α-AlF3(01-12) at its fivefold site, ligand transfer F* + SnCl4 → Cl* + SnFCl3, which hands Cl to a top Al atom (originally bonded to 5 F), 1.92 nm² cell by r²SCAN+rVV10 (remark: the ligand ends on another atom) -> Cl-Al distance in the product between the atoms that were meant to bond 3.94 Å